Within r2SCAN+D3(BJ), NbPtS2Se2 in Pm is found to have a volume of 21 A^3/atom.
Mo substituting for Cr in Ag2CrPd9 in P4/mmm (1 in 4) was studied in r²SCAN (remark: not the ground state; doubtful), where its total spin moment per cell equals 9.317 Bohr magnetons.